Simulation summary

Calculations on Y3AuSe2 (Immm) with r²SCAN+rVV10 yield a nearest neighbours (Y–Au) of 2.87 Å and a nearest neighbours (Y–Se) of 2.91 Å.

Calculations on SnAg3Mg (Cmcm, No. 63) with DFT (r2SCAN) yield a bulk modulus of 78 GPa.

Calculations on ErNa3Sb2Te6 (C2/m, No. 12) with r²SCAN+rVV10 yield a nearest neighbours (Er–Te) of 3.06 Å, a nearest neighbours (Sb–Te) of 3.07 Å and a nearest neighbours (Na–Te) of 3.19 Å.

Calculations on ThAuCsTe3 (Cmcm, No. 63) with r²SCAN+rVV10 yield a calculated least direct gap with spin-orbit coupling of 1.23 eV.

With r²SCAN + spin-orbit coupling, we obtain for C8H8ClCuN2 (P-1) a valence spin splitting of 0.00 meV, a valence spin splitting coefficient α of 0.00 eV Å, a conduction spin splitting of 0.00 meV and a conduction spin splitting coefficient α of 0.00 eV Å.

Calculations on Co3Si (Pmmn, No. 59) with DFT (r2SCAN) yield a plasma frequency of 5.10 eV, a rms Fermi velocity of 2.98 ×10⁵ m/s, a resistivity times mean free path of 9.16 ×10⁻¹⁶ Ω m², a lowest plasma frequency of 4.54 eV, a highest plasma frequency of 5.86 eV and a resistivity times mean free path along best axis of 8.22 ×10⁻¹⁶ Ω m².

With r²SCAN+rVV10, we obtain for C16H10AuN6NaS6 (P21/c, No. 14) a calculated least direct gap with spin-orbit coupling of 1.58 eV.

With r²SCAN+rVV10, we obtain for AlBiS3 (Ama2, No. 40) a volume of 26 Å³ per atom.

Calculations on SnAu2Mg4 (R-3m, No. 166) with DFT (r2SCAN) yield a plasma frequency of 5.44 eV, a rms Fermi velocity of 8.51 ×10⁵ m/s, a resistivity times mean free path of 15.0 ×10⁻¹⁶ Ω m², a lowest plasma frequency of 5.00 eV, a highest plasma frequency of 5.64 eV and a resistivity times mean free path along best axis of 13.9 ×10⁻¹⁶ Ω m².

With r²SCAN+U, we obtain for TiFeO3 (P1, No. 1) an elastic constant (C45) of 1.2 GPa, an elastic constant (C46) of 6.2 GPa and an elastic constant (C56) of -0.2 GPa.

Calculations on Tl3SBr (C2/m, No. 12) with r²SCAN+rVV10 shifted to the HSE06 gap yield a refractive index at long wavelengths of 2.93, an electronic permittivity of 8.60, a refractive index at 589 nm of 3.57, a birefringence at long wavelengths of 0.286, a birefringence at 589 nm of 0.601 and an onset of direct absorption at 1 per μm of 1.54 eV.

Calculations on CrFeO4F (C2/c, No. 15) with r²SCAN+U yield a mean Bader charge (Fe) of 2.08 e, a mean Bader charge (Cr) of 2.24 e, a mean Bader charge (O) of -0.90 e and a mean Bader charge (F) of -0.73 e.

With r²SCAN+rVV10, we obtain for C20H10F2N2O2 (P-1) a field gradient Vzz (O) of 17.9 ×10²¹ V/m², a field gradient's asymmetry (O) of 0.80, a quadrupole coupling size (O) of 11.1 MHz, a highest NQR line (O) of 3.03 MHz, a field gradient Vzz (N) of -7.83 ×10²¹ V/m² and a field gradient's asymmetry (N) of 0.17.

With DFT (r2SCAN), we obtain for Ga2NiLa (Cmmm, No. 65) a mean Bader basin volume (La) of 22.4 Å³, a mean Bader basin volume (Ni) of 16.0 Å³ and a mean Bader basin volume (Ga) of 20.3 Å³.

Calculations on ZnBeTe2 (Pmn21) with r²SCAN+rVV10 yield a mean Bader basin volume (Zn) of 16.2 Å³, a mean Bader basin volume (Be) of 3.2 Å³ and a mean Bader basin volume (Te) of 40.7 Å³.

Calculations on C8H12N2S4 (P21/c, No. 14) with r²SCAN+rVV10 yield a hole mass (normal to the bc plane) of 2.8 m_e, a hole mass (along c) of 15 m_e and a hole mass (along b) of 17 m_e.

Calculations on GaNi4Zr2Sb (P-3m1, No. 164) with DFT (r2SCAN) yield a field gradient Vzz (Zr) of -3.89 ×10²¹ V/m², a field gradient's asymmetry (Zr) of 0.00, a quadrupole coupling size (Zr) of 16.5 MHz, a highest NQR line (Zr) of 4.96 MHz, a field gradient Vzz (Ga) of 12.3 ×10²¹ V/m² and a field gradient's asymmetry (Ga) of 0.00.

Calculations on In2Ag2MgBa (P-3m1, No. 164) with DFT (r2SCAN) yield a colour CIELAB (L*) of 76, a colour CIELAB (a*) of 3, a colour CIELAB (b*) of -8 and a colour CIELAB (C*) of 9.

With DFT (r2SCAN), we obtain for FeNb2Ge2 (C2/m, No. 12) a formation energy of -0.3 eV per atom.

With hybrid DFT (HSE06), we obtain for NiAg2Rb3Br9 (P-3m1, No. 164) a calculated band gap of 0.0 eV.

With r²SCAN+rVV10 shifted to the HSE06 gap, we obtain for SnLi2Cs2Br6 (C2/m, No. 12) a refractive index at long wavelengths of 1.83, an electronic permittivity of 3.36, a refractive index at 589 nm of 1.90, a birefringence at long wavelengths of 0.043, a birefringence at 589 nm of 0.050 and a Abbe number of 18.

Calculations on Cr2TiTe4 (Cm) with DFT (r2SCAN) yield an electrons per atom (filled shells, Cr 3d) of 4.9, a band centre from the Fermi level (filled shells, Cr 3d) of -2.29 eV, an electrons per atom (filled shells, Ti 3d) of 2.8, a band centre from the Fermi level (filled shells, Ti 3d) of -2.06 eV, an electrons per atom (filled shells, Te 5s) of 1.8 and a band centre from the Fermi level (filled shells, Te 5s) of -11.64 eV.

With r²SCAN+U, we obtain for NpMnBaO5 (C2/c, No. 15) an energy above hull of 61 meV/atom, a density of 6.34 g/cm³ and a formation energy with spin-orbit coupling of -3.029 eV/atom.

With r²SCAN+rVV10, we obtain for Ga2CuAsTe2 (I-4m2, No. 119) a mean Bader basin volume (Cu) of 16.4 Å³, a mean Bader basin volume (Ga) of 17.6 Å³, a mean Bader basin volume (As) of 29.6 Å³ and a mean Bader basin volume (Te) of 35.5 Å³.

Calculations on Ni5LaAs2 (Immm, No. 71) with DFT (r2SCAN) (remark: metallic, and in good metals electrons carry most of the heat) yield a bulk over shear modulus of 2.70, a longitudinal sound speed of 5.05 km/s, a transverse sound speed of 2.52 km/s, a mean sound speed of 2.82 km/s, a Debye temperature of 344 K and a minimum lattice thermal conductivity of 0.94 W/(m K).

With r²SCAN+U, we obtain for Zn2CeRbCl8 (R-3, No. 148) a magnetisation of 0.034 T.

With DFT (r2SCAN), we obtain for AgPdSr2P2 (P-6m2, No. 187) a width of hyperbolic range of 0.59 eV and a mean interband ε2 from 800 to 2500 nm of 7.4.

Calculations on TaRb2Te3 (P-1, No. 2) with r²SCAN+rVV10 yield a hole mass (at 10° from a) of 2.8 m_e, a hole mass (at 10° from the normal to the ac plane) of 7.2 m_e and a hole mass (at 11° from the normal to the ab plane) of 9.1 m_e.

Calculations on Ba6As2PN (P21/c, No. 14) with r²SCAN+rVV10 shifted to the HSE06 gap yield a calculated onset above band gap of 0.55 eV, an onset of direct absorption at 10 per μm of 2.21 eV, a direct absorption at 589 nm of 5.5 per μm and an efficiency of an ideal solar cell 0.5 μm thick by direct absorption of 21.9 %.

With r²SCAN + spin-orbit coupling, we obtain for cubic In2Ge2O7 a valence spin splitting of 0.00 meV, a valence spin splitting coefficient α of 0.00 eV Å, a conduction spin splitting of 0.00 meV and a conduction spin splitting coefficient α of 0.00 eV Å.

Calculations on scheelite SrWO4 (I41/a) with DFT (r2SCAN) yield a shear modulus of 35.5 GPa, a Young's modulus of 91.8 GPa, a Poisson ratio of 0.29, a density of 6.33 g/cm³, a hydrostatic bulk modulus of 72.9 GPa and a universal anisotropy index of 0.45. When it is measured, the density is 6.354 g/cm³ (scheelite) and the bulk modulus is 64 GPa.

With DFT (r2SCAN), we obtain for W4V2Nb3 (P-3m1, No. 164) a formation energy of 0.0 eV per atom.